Simulation summary

Q: What does r2SCAN+rVV10 give for a single Ta adatom on Al(111) under 1.5% of biaxial tension (remark: this method missed its lab check on metal adatoms; one such structure, met by chance)?
A: The adsorption energy relative to the gas-phase atom after incorporation into or restructuring of the surface is -7.557 eV.